We ran rev-vdW-DF2 on Cd5HgSe4Te2 (space group P3m1) (+3% uniaxial strain along [11-20]) and found that its strain energy is 2.586 meV per atom and its axial stress under uniaxial loading (tensile positive) is 0.896 GPa.

When Rb2CaThO4 (space group P2/m) (+3.6% biaxial strain in the (010) plane, other dimensions held) is calculated with r2SCAN, the strain energy is 22.12 meV per atom and the mean biaxial stress (tension positive) is 4.890 GPa.

When GaAlNP (space group R3m) (-1% biaxial strain in the (0001) plane) is calculated with r2SCAN, the strain energy is 2.414 meV per atom and the mean biaxial stress (tension positive) is -2.433 GPa.

We ran MACE-MPA-0 (machine-learned potential) on Y₂TeSeF₂ (space group C2/m) (+1% biaxial strain in the (010) plane) and found that its strain energy is 1.595 meV per atom and its mean biaxial stress (tension positive) is 1.062 GPa.

When Ba3OS2 (space group P-3m1) (+2.4% uniaxial strain along [1-100]) is calculated with PBEsol, the strain energy is 2.128 meV per atom and the axial stress under uniaxial loading (tensile positive) is 1.010 GPa.

When PtNiCuAl₃ intermetallic (space group P3m1) (+1.2% uniaxial strain along [1-100]) is calculated with HSE06 (remark: doubtful), the strain energy is 0.988 meV per atom.

We ran PET-OMAD-S (machine-learned potential) on potassium tin selenide (K₂SnSe₃) (space group P1̄) (-1.5% biaxial strain in the (001) plane, other dimensions held) and found that its strain energy is 1.620 meV per atom and its mean biaxial stress (tension positive) is -0.554 GPa.

We ran r2SCAN on gahnite (zinc aluminate) (-3% biaxial strain in the (110) plane, other dimensions held) and found that its strain energy is 28.73 meV per atom and its mean biaxial stress (tension positive) is -17.29 GPa.

We ran r²SCAN+rVV10+SOC on cadmium mercury zinc telluride (CdHg₂ZnTe₄) (space group P4̄m2) (-1% biaxial strain in the (110) plane) and found that its strain energy is 0.934 meV per atom and its mean biaxial stress (tension positive) is -0.461 GPa.

We ran PBEsol on strontium telluride (Sr₄Te₃) (space group R3̄m) (+1% uniaxial strain along [11-20]) and found that its strain energy is 0.433 meV per atom and its axial stress under uniaxial loading (tensile positive) is 0.351 GPa.

We ran PET-OMat-S (machine-learned potential) on barium bismuth tantalum oxide (Ba₂BiTaO₆) (space group C2/m) (+2% biaxial strain in the (100) plane) and found that its strain energy is 9.946 meV per atom and its mean biaxial stress (tension positive) is 4.727 GPa.

When ZrAuGa intermetallic (space group F4̄3m) (+0.75% uniaxial strain along [001]) is calculated with PBEsol, the strain energy is 0.334 meV per atom and the axial stress under uniaxial loading (tensile positive) is 0.752 GPa.

We ran r²SCAN+rVV10 on lead tin selenide (PbSn₅Se₆) (space group C2/m) (+1.2% shear strain between [001] and [010]) and found that its strain energy is 0.411 meV per atom and its shear stress is 0.405 GPa.

We ran PET-OMAD-S (machine-learned potential) on barium strontium nickel silicide (BaSr₃Ni₄Si₄) (space group I4mm) (+2.25% biaxial strain in the (100) plane, other dimensions held) and found that its strain energy is 12.86 meV per atom and its mean biaxial stress (tension positive) is 0.579 GPa.

When galena (lead sulfide) (+2% biaxial strain in the (111) plane, other dimensions held) is calculated with r2SCAN, the strain energy is 8.256 meV per atom and the mean biaxial stress (tension positive) is 2.381 GPa.

When tantalum oxide (Ta₆O) (space group C2/m) (-1.2% biaxial strain in the (001) plane) is calculated with SevenNet-0 (machine-learned potential), the strain energy is 2.206 meV per atom and the mean biaxial stress (tension positive) is -1.838 GPa.